{"formula": "a 5-layer stack of H-MoTe2 in AbA CaC AbA CaC AbA stacking", "case": "sites lettered from the bottom, anions in capitals", "xc": "optB86b-vdW", "remark": "not checked against measurements", "interlayer gap d between layers 1 and 2 from the bottom, measured between facing atomic planes [Å]": 3.449, "interlayer gap d between layers 2 and 3 from the bottom, measured between facing atomic planes [Å]": 3.451, "interlayer gap d between layers 3 and 4 from the bottom, measured between facing atomic planes [Å]": 3.451, "interlayer gap d between layers 4 and 5 from the bottom, measured between facing atomic planes [Å]": 3.449}
{"formula": "5-layer stack of WS2 in AbA BaB CbC BcB CbC stacking", "case": "anion positions in capital letters, lowest atomic plane first", "xc": "rev-vdW-DF2", "remark": "not checked against measurements", "interlayer gap d between layers 1 and 2 from the bottom, measured between facing atomic planes [Å]": 3.056, "interlayer gap d between layers 2 and 3 from the bottom, measured between facing atomic planes [Å]": 3.050, "interlayer gap d between layers 3 and 4 from the bottom, measured between facing atomic planes [Å]": 3.055, "interlayer gap d between layers 4 and 5 from the bottom, measured between facing atomic planes [Å]": 3.056}
{"formula": "5-layer stack of MoS2 in AbA CaC AbA CaC AcA stacking", "case": "anion positions in capital letters, lowest atomic plane first", "xc": "DFT-LDA", "remark": "not checked against measurements", "interlayer gap d between layers 1 and 2 from the bottom, measured between facing atomic planes [Å]": 2.896, "interlayer gap d between layers 2 and 3 from the bottom, measured between facing atomic planes [Å]": 2.898, "interlayer gap d between layers 3 and 4 from the bottom, measured between facing atomic planes [Å]": 2.898, "interlayer gap d between layers 4 and 5 from the bottom, measured between facing atomic planes [Å]": 2.926}
{"formula": "5-layer stack of BN in Ab Bc Cb Ba Ac stacking", "case": "anion positions in capital letters, lowest atomic plane first", "xc": "optB86b-vdW", "remark": "not checked against measurements", "interlayer gap d between layers 1 and 2 from the bottom, measured between facing atomic planes [Å]": 3.259, "interlayer gap d between layers 2 and 3 from the bottom, measured between facing atomic planes [Å]": 3.263, "interlayer gap d between layers 3 and 4 from the bottom, measured between facing atomic planes [Å]": 3.247, "interlayer gap d between layers 4 and 5 from the bottom, measured between facing atomic planes [Å]": 3.258}